Simulation summary

AuCu3Mg2 (R-3m, #166) by HSE06 → average volume per atom 15.7 A^3/atom
Al7Ba2Cu (P-4m2, #115) by SevenNet-0 (machine-learned potential) → average volume per atom 23.2 A^3/atom